| Formula | Space group | Method | Remark | Result |
|---|---|---|---|---|
| Ti2Co3Si | P63/mmc | DFT-r2SCAN | the magnetic order is undecided | magnetic moment 0.02 μB/atom |
| NiFe$_2$SiO$_6$ | P2/c, monoclinic | r²SCAN+U | - | atomic volume 10.5 Å3/atom |